With r2SCAN+rVV10, we obtain for LuSe2Tl [R-3m] an energy change ΔE on giving off solid Se of 1.85 eV per atom and a first-stage gravimetric selenium release capacity of 7.3 %. Calculations on AgScSe2 [R-3m] with r2SCAN+D4 (remark: the crystal is unstable) yield an energy change ΔE on giving off solid Se of 0.12 eV per atom.